Calculated properties

cubic Na3AgCl3Br (space group Pm-3m) | r2SCAN0 | calculated minimum direct band gap 5.962 eV
monoclinic NaGaAs (space group C2/m), (001) plane strained biaxially by -2% | HSE | calculated E_gap 0.88 eV